First-principles data

[r2SCAN+SOC] Ti4BiN2S(11-20) slab in P-6m2, hexagonal, t_film = 4.8 Å: density of states N(E) averaged over approximately E_F ± 0.2 eV = 0.657 states/eV per atom
[PBEsol] HfPdNiAl in P-3m1, (10-10) surface, 10.8 Å film: density of states N(E) averaged over approximately E_F ± 0.2 eV = 0.635 states/eV per atom
[r2SCAN] Y2Ni3 in Cmce, orthorhombic: density of states N(E) averaged over approximately E_F ± 0.2 eV = 0.686 states/eV per atom
[r2SCAN] Ge5Te6(110) slab in C2/m, monoclinic, t_film = 5.8 Å (remark: doubtful: the cells may differ in a second way, such as a distortion that only some of them made, so their differences needn't come from the stated change): density of states N(E) averaged over approximately E_F ± 0.2 eV = 0.425 states/eV per atom
[LDA] Mg4AgGa5 in P4/mmm, tetragonal (remark: doubtful): density of states N(E) averaged over approximately E_F ± 0.2 eV = 0.311 states/eV per atom
[HSE06] W2Mo5 in I4/mmm (remark: doubtful): density of states N(E) averaged over approximately E_F ± 0.2 eV = 0.413 states/eV per atom
[HISS] CoAu2AgIn(11-20) slab in P3m1, trigonal, t_film = 4.3 Å: density of states N(E) averaged over approximately E_F ± 0.2 eV = 0.280 states/eV per atom, spin polarization near the Fermi level = -16.93 %, largest single-site spin moment (m_max) = 1.959 μB
[r2SCAN] YZrB4 in P6/mmm, (11-20) surface, 9.6 Å film: density of states N(E) averaged over approximately E_F ± 0.2 eV = 0.332 states/eV per atom
[HSE06] AuCuIn, slab model of the (001) surface, film thickness ~14 Å, plane indexed on the ordered lattice, Pd replacing the outermost In atoms (remark: doubtful): density of states N(E) averaged over approximately E_F ± 0.2 eV = 0.308 states/eV per atom
[PBEsol] Pd2Zn5, slab model of the (100) surface, ca. 13 Å thick, outermost zinc exchanged for lithium: density of states N(E) averaged over approximately E_F ± 0.2 eV = 0.335 states/eV per atom
[GAM] VSnO4 in I41md, (110) surface, 4.6 Å film: density of states N(E) averaged over approximately E_F ± 0.2 eV = 0.262 states/eV per atom, largest single-site spin moment (m_max) = 0.000 μB
[r2SCAN] HfRhCuAl in F-43m, (110) surface, 8.8 Å film: density of states N(E) averaged over approximately E_F ± 0.2 eV = 0.524 states/eV per atom